1. CoFe<sub>2</sub>B<sub>2</sub> in P4/mbm, no. 127: r2SCAN meta-GGA magnetisation 1.68 T, spin polarisation at Fermi level -45 %
2. C11H15NO7S2V in P-1: r²SCAN+rVV10 magnetisation 0.032 T
3. SnFeNa<sub>2</sub>F<sub>6</sub> in P1, no. 1: r²SCAN+U magnetisation 0.33 T
4. V<sub>5</sub>BiO<sub>10</sub> in P1, no. 1: r²SCAN+U magnetisation 0.45 T
5. Ni<sub>3</sub>ScSi<sub>2</sub> in P6/mmm, no. 191: r2SCAN meta-GGA magnetisation 0.11 T, spin polarisation at Fermi level 12 %
6. MnCu<sub>3</sub>S<sub>4</sub> in I-42m, no. 121: r2SCAN meta-GGA magnetisation 0.16 T, spin polarisation at Fermi level 96 %
7. AgBe2Cl6 in C2/c: r2SCAN meta-GGA magnetisation 0.060 T, spin polarisation at Fermi level -98 %
8. Fe<sub>3</sub>Mn<sub>3</sub>MgP<sub>4</sub> in P-6m2, no. 187: r2SCAN meta-GGA magnetisation 0.95 T, spin polarisation at Fermi level 90 %